DFT results

[LAK on r2SCAN geometries] amorphous In-Zn oxide (In:Zn = 5:1), O atom (bonded to 4 In; 3.66 Å from the defect) at interstitial H (charge -1; as H on metal; nearest metals In at 1.8 Å, In at 2.2 Å, In at 2.8 Å, In at 3.0 Å and In at 3.3 Å) (remark: such values missed their lab check; a learned potential made the glass; the structure isn't a minimum in HSE06; usually not the lowest form at this charge): C_Q (e²qQ/h) of ¹⁷O = 3.21 MHz
[optB88-vdW//rev-vdW-DF2] SiBrN(CH₃)₂ on (131)-oriented C54 TiSi₂ with a mixed Si/Ti terminating layer (crystal axes chosen so that a < b < c) (remark: the same calculation in rev-vdW-DF2 missed its lab check; a pose with a barely broken bond is lower; some starts fell apart, so it may be short-lived): formation energy relative to CH₄(g), NH₃(g), SiH₄(g), HBr(g) and H₂(g) = -1.12 eV
[DFT-LDA] SnSSe(S-Sn-Se)/PtSe₂ on sliding AbC AbC → AbC BcA, SnSSe on top and its atoms listed from the bottom, bottom-up stacking notation, uppercase anions, strained into a commensurate 1×1 cell (remark: not checked against measurements; rough, as the gap is nearly or fully closed; the LDA lacks long-range dispersion): AbC AbC stacking interlayer binding energy = 15.90 meV Å⁻²
[ωB97M-V/SMD//B3LYP-D4] NH₃-induced scission of the Si–O linkage of Si(OH)₃-OH in the aqueous phase, extra explicit waters: 3, etchant: 1 M, mechanism: associative (remark: this method missed its lab check): electronic energy change from the separated reactants to the first intermediate (adduct) = -38.6 kJ mol⁻¹
[RPBE ΔSCF on r2SCAN+rVV10 geometries] 0.25 ML O(hcp)/Ru(0001)-(2×2), N atom (bonded to 2 C and Zr; one of 2 alike) of intact adsorbed ZrCp(NMe2)3, adsorbed at a surface density of 0.99 × 10¹⁴ per cm² (remark: not checked against measurements; the hole is probably overscreened in this small cell): core-level N 1s binding-energy shift (relative to N bonded to 2 C and Zr in gaseous ZrCp(NMe2)3, a mean over 3 such atoms, after adding the adsorbate-free surface's work function) = -0.05 eV
[HSE06 on r2SCAN geometries] nickel interstitial in amorphous Si₄O₅N₂, in charge state 0, mean value across supercells (remark: not checked against measurements; a learned potential made the glass; a saddle is unconfirmed): Em (10 Å, from lowest-energy site) = 2.63 eV
[r2SCAN + harmonic transition-state theory] NiSi2 [Fm-3m], O migration by the interstitial mechanism, under 1 bar each of H2O and H2, as if the solution stayed dilute and no compound formed (remark: not checked against measurements): log₁₀ of the permeability Φ (atoms m⁻¹ s⁻¹) at 100 °C = -9.6, log₁₀ of the permeability Φ (atoms m⁻¹ s⁻¹) at 400 °C = 4.0, log₁₀ of the permeability Φ (atoms m⁻¹ s⁻¹) at 800 °C = 10.4
[PBEsol with a finer k-mesh on r2SCAN+rVV10 geometries] polar Pca2_1 ZrO₂(001) slab between the Ti faces of two TiN(111) electrodes shorted together, 8 cation planes thick, rock-salt TiN strained to fit the film, abrupt single-domain model, polarization counted from cubic fluorite, with 1 O added for each outermost cation at its top interface, polarized toward the top interface (remark: the same calculation in HSE06 missed its lab check): electron injection barrier at the electrode from which the polarization points away = 0.80 eV, n-type SBH (polarization into the interface) = 1.01 eV, p-type SBH (polarization away from the interface) = 3.09 eV, p-type SBH (polarization into the interface) = 2.88 eV
[PBEsol on HSE06 geometries] beta-Ga₂O₃, Ti_Ga-Li_Ga pair, charge +2, spin 3/2, on the Ga site with 4 O at a mean 1.84 Å and the Ga site with 6 O at a mean 2.00 Å, about Cs symmetry, nucleus: Li with 4 O at 1.84 to 1.93 Å, part of the defect, 1.93 Å from the atom with the most spin (remark: the ground state is unsure): ⁷Li Fermi contact coupling A_iso = -2.70 MHz, dipolar HFCC A_dip of ⁷Li (A∥ = A_iso + 2A_dip) = -0.62 MHz, ⁷Li quadrupolar coupling constant CQ = 0.06 MHz, Voronoi spin population of the atom = -0.007 electrons
[HSE] GaAs, N_As-Ga_As pair, charge 0, spin 1, about Cs symmetry, nucleus: N with 4 Ga at 2.04 to 2.06 Å, part of the defect, 3.96 Å from the atom with the most spin (remark: the ground state is unsure): nitrogen-14 hyperfine interaction tensor eigenvalue closest to zero = -0.61 MHz, ¹⁴N HFC principal value Aii (second largest in magnitude) = -0.79 MHz, principal ¹⁴N hyperfine coupling constant of largest magnitude = -1.03 MHz, core-polarization contribution to the ¹⁴N isotropic hyperfine coupling constant = 0.06 MHz
[RPBE on r2SCAN geometries] adsorbate-free ZnO(10-10) (wurtzite), recoil ejection of O from the surface, momentum imparted along the outward normal to O lying 0.99 Å below the uppermost atom and held to the surface by 4 O-Zn bonds, 1.34 nm² surface cell at 0 K (remark: not checked against measurements): energy required to fully detach neutral O without re-optimisation of any atomic positions = 5.91 eV
[PBEsol ΔSCF on r2SCAN+rVV10 geometries] bare Al(111), O atom (bonded to 3 Al of the surface) of reacted CO2 (split into O (on Al) and CO (on Al)), coverage 0.91 per nm² (remark: not checked against measurements; other products may be lower): ΔBE(O 1s) vs. O bonded to C in CO₂(g) (adsorbate-free surface work function Φ added) = -6.29 eV
[r2SCAN on HSE06 geometries] rutile GeO2 [P42/mnm], Ga on Ge's site, charge 0, spin 1/2, about Cs symmetry, nucleus: O with 2 Ge at 1.97 to 2.00 Å and 1 Ga at 2.06 Å, with the most spin (remark: in a test radical the isotropic part was over 25% off the all-electron value): a_iso(¹⁷O) = -54.4 MHz, axial component of the ¹⁷O hyperfine tensor, (A∥ − A_iso)/2 = -70.7 MHz
[RPBE//rev-vdW-DF2] reaction ZrBr4* + Al* → ZrBr3* + AlBr* on Al-terminated D023-ZrAl3(110) (remark: the saddle is only one stage's, and another may be higher; the barrier may be too low, as DFT didn't follow the whole path; DFT didn't follow the whole path): transition-state energy relative to the separately adsorbed reactants = 0.85 eV
[HSE06-D3(BJ)//r2SCAN+rVV10] (110)-oriented CoF₂ surface, reaction Co(CH3)* + F* → Co vacancy + CoF(CH3)(g) at a top Co atom (originally bonded to 5 F), 1.25 nm^2 surface supercell (remark: not checked against measurements): E_des of the etch product = 3.36 eV
[GGA-PBEsol] supported Ni_5 cluster on a single layer of MoTe₂, lowest-energy isomer identified, without surface reaction (remark: the same calculation in r2SCAN+rVV10 missed its lab check; an atom lies within the surface; includes the cost of raising sunken adatoms to the surface; rests on an intact structure that is metastable against reacting with the surface): cluster binding energy per atom vs. separated adatoms on the surface (positive = bound) = -0.65 eV, dissociation energy for loss of one atom as an isolated adatom = -2.53 eV
[r²SCAN] NiSi [Pnma], free-standing 0.67 nm thick (010) film, 4 atomic layers, with 3.5 Cl atoms/nm² adsorbed in an ordered layer on the top face, 300 K, current along [100] (remark: not checked against measurements): conductance per unit width in the ballistic limit (Fermi energy shifted by -0.2 eV) = 3.47 G₀/nm, conductance per unit width in the ballistic limit (Fermi energy shifted by -0.1 eV) = 3.80 G₀/nm, conductance per unit width in the ballistic limit (Fermi energy shifted by +0.1 eV) = 4.68 G₀/nm, conductance per unit width in the ballistic limit (Fermi energy shifted by +0.2 eV) = 5.25 G₀/nm
[HSE] oxygen-vacancy–hydrogen complex near the interface of m-HfO₂(001) grown on a-SiO₂, d = 0.2 Å from interface 1 into m-HfO₂ (remark: one site in one model; the defect moves or rebonds away from this site; its depth differs with its charge; this method missed its lab check): A_iso(177Hf) of the atom with the highest spin population, q = 0 = 330.0 MHz
[HISS] interface-adjacent H interstitial in the SiO₂/GaN(1-100) heterostructure, z = 2.9 Å into a-SiO₂ (z = 0 at interface 2), nearest bonded atoms 1 O at q = +1 and 2 Ga at q = -1 (remark: one site in one model; one charge is only metastable; its depth differs with its charge; the same calculation in HSE06 missed its lab check): (+1/0) charge transition level above the VBM of GaN = 5.32 eV, (+1/-1) charge transition level above the VBM of GaN = 4.13 eV
[r²SCAN] AlAs, Pᵢ, q = -1: 2nd shortest P-As interatomic distance around P = 3.13 Å, P–As stretching force constant for the 2nd nearest As atom = 1.2 eV/Å²
[rev-vdW-DF2] SiCl4 adsorbed on Si-terminated IrSi(011) (axes b < a < c) precovered with 7.6 Cl per nm², 1.57 nm² cell: Cl-Si bond length of the adsorbed species = 2.04 Å
[rev-vdW-DF2] Al(N(CH3)2)3 adsorbed on Al-terminated RuAl(100) precovered with 5.0 Cl per nm², cell cross-section 1.61 nm^2 (remark: this method missed its lab check on clean surfaces): energy of adsorption (negative = exothermic) = -3.42 eV
[r²SCAN] amorphous In-Ga-Zn oxide (In:Ga:Zn = 3:2:1), O atom (bonded to 2 In, 1 Ga and 1 Zn; to 1 In, 1 Ga and 1 Zn without the defect; 2.73 Å from the defect) at an O vacancy (charge +2; the missing O was bonded to 1 In and 2 Ga; nearest metals Ga at 1.7 Å, In at 2.4 Å, Ga at 2.9 Å, Ga at 3.0 Å and In at 3.4 Å) (remark: such values missed their lab check; a learned potential made the glass; includes a lasting rearrangement of the glass; the sign means little, as η is near 1): C_Q (e²qQ/h) of ¹⁷O = 4.73 MHz, quadrupolar asymmetry = 0.94
[rev-vdW-DF2] the reaction cyclo[C(CH2)CHCHCHCH]* → cyclo[C(CH2)CCHCHCH]* + H* on Si-terminated ZrSi2(021) (axes c < a < b) (remark: this method missed its lab check): forward activation barrier from the adsorbed reactant = 0.78 eV, transition-state level on the energy profile, with the gas-phase reactant as zero = -1.54 eV